DFT results

Compound  Symmetry  Case  Method  Remark  Result  observed
sulfur  P3₁21  under biaxial strain of +2.4% in the (112̄0) plane  HSE06@PBE  -  calculated electronic band gap 2.50 eV  unstrained S (Fddd): band gap 2.65 eV (direct)
AlGa₂As₂Sb  Imm2  uniaxial strain ε = +2.25% along [100]  r2SCAN  -  lattice parameter along the a axis 4.220 Å; b-axis lattice constant 4.130 Å; lattice parameter c 17.31 Å; ρ_calc 4.823 g/cm^3; average nearest-neighbor distance 2.514 Å; minimum first-shell distance around Sb 2.624 Å  -
antimony trisulfide  -  atomically thin sheet  PBEsol  -  average in-plane Young's modulus Y2D 73.90 N/m  -
AlGaSc₂O₆  P6̄m2  under biaxial strain of -1% in the (0001) plane  PBE  -  calculated direct band gap 3.617 eV  -
CdK₄AsP  R3m  -  r2SCAN  without LO-TO splitting  maximum zone-center phonon frequency (no LO-TO splitting) 335 1/cm  -
ZnMgO₂  P6̄m2  under biaxial strain of -0.75% in the (101̄0) plane  SevenNet-l3i5+D3(BJ) (machine-learned potential)  -  strain-induced change in total energy 0.603 meV/atom; average in-plane stress (tensile positive) -1.142 GPa  -
AlRu₂Ti  P4/mmm  -  PBEsol  -  electronic density of states near the Fermi level (within about 0.2 eV) 0.633 states/eV per atom; ⟨vF⟩ 3.845 10⁵ m/s  -
Al₇Fe₄La₃  Immm  -  PBE  -  mean atomic volume 18.6 Å3/atom  -
Al₂PAs  R3m  -  WC  -  electron effective mass m* 0.31 m_e  -
HfSSe  P3m1  -  PBE+D3(BJ)  doubtful  mean atomic volume 22.9 Å3/atom  -
WCoSi  Pnma  -  PBEsol  -  ρ_calc 12.14 g/cm^3; average nearest-neighbor distance 2.340 Å; lattice parameter along the a axis 6.004 Å; b-axis lattice constant 3.602 Å; lattice parameter c 6.850 Å; average W-site bond length (15 nearest neighbors) 2.784 Å  -
cadmium oxide  F4̄3m  under biaxial strain of +1.5% in the (001) plane  PET-OMat-S (machine-learned potential)  -  lowest zone-center optical phonon frequency (negative if imaginary) 299.4 1/cm  -
NiCo₂IrSi₈  C2/m  -  MACE-MPA-0 (machine-learned potential)  -  bulk modulus B0 178 GPa  -
delta′-niobium nitride  P6₃/mmc  under biaxial strain of +0.5% in the (0001) plane  PBE  -  lowest zone-center optical phonon frequency (negative if imaginary) 159.4 1/cm  -
Ti₂LaKO₆  Fm3̄m  -  SevenNet-l3i5 (machine-learned potential)  -  mean atomic volume 12.2 Å3/atom  -
CuGaS2  R-3m  +3% biaxial strain in the (0001) plane  PBEsol  -  electronic density of states near the Fermi level (within about 0.2 eV) 0.384 states/eV per atom; ⟨vF⟩ 4.355 10⁵ m/s; strain-induced change in total energy 14.60 meV/atom; average in-plane stress (tensile positive) 5.105 GPa  -